Compound	Symmetry	Method	Electronic density of states near the Fermi level (within about 0.2 eV) [states/eV per atom]
Lu<sub>6</sub>In<sub>2</sub>O	Fm-3m, No. 225	WC	0.880